reaction SbOF₃(g) → SbOF₂(g) + F(g) | PBE0-D3(BJ)//ωB97X-D3(BJ) (remark: not checked against measurements) | 0 K bond dissociation energy: 3.46 eV
gas-phase dissociation GaH(NEtMe) → Ga(NEtMe) + H | PBE0-D3(BJ)//ωB97X-D3(BJ) (remark: not checked against measurements) | 0 K bond dissociation energy: 1.30 eV
the gas-phase dissociation CoS2 → CoS + S | B2GP-PLYP-D3(BJ)//ωB97X-D3(BJ) (remark: not checked against measurements; a ground state's spin is unsure) | 0 K bond dissociation energy: 2.55 eV
dissociation of gaseous Al(SiCl₃)Cl₂ into AlCl₂ and SiCl₃ | B2GP-PLYP-D3(BJ)//ωB97X-D3(BJ) (remark: not checked against measurements) | 0 K bond dissociation energy: 2.98 eV
the gas-phase dissociation WO2(OMe) → WO2 + OCH3 | CCSD(T)//ωB97X-D3(BJ) (remark: not checked against measurements) | 0 K bond dissociation energy: 4.84 eV
gas-phase dissociation BH2Me → BH2 + CH3 | ωB97M-V//ωB97X-D3(BJ) (remark: not checked against measurements) | 0 K bond dissociation energy: 4.57 eV
gas-phase dissociation Fe(allyl)2 → Fe(allyl) + allyl | PBE0-D3(BJ)//ωB97X-D3(BJ) (remark: not checked against measurements; a ground state's spin is unsure) | 0 K bond dissociation energy: 3.02 eV
gas-phase dissociation HfCp2H2 → HfCpH2 + Cp | PBE0-D3(BJ)//ωB97X-D3(BJ) (remark: not checked against measurements) | 0 K bond dissociation energy: 4.81 eV
gas-phase dissociation SiCl3(dmae) → SiCl3 + dmae, dmae: 2-dimethylaminoethoxo | ωB97M-V//ωB97X-D3(BJ) (remark: not checked against measurements) | 0 K bond dissociation energy: 5.13 eV
reaction TaOBr₂(g) → TaOBr(g) + Br(g) | r2SCAN-D4//ωB97X-D3(BJ) (remark: not checked against measurements; a ground state's spin is unsure) | 0 K bond dissociation energy: 4.65 eV
gas-phase dissociation Ni(OH)(Me-amd) → Ni(Me-amd) + OH, Me-amd: N,N'-dimethylacetamidinato | r2SCAN-D4//ωB97X-D3(BJ) (remark: not checked against measurements) | 0 K bond dissociation energy: 4.11 eV
the gas-phase dissociation MoCl → Mo + Cl | ωB97M-V//ωB97X-D3(BJ) (remark: not checked against measurements) | 0 K bond dissociation energy: 3.85 eV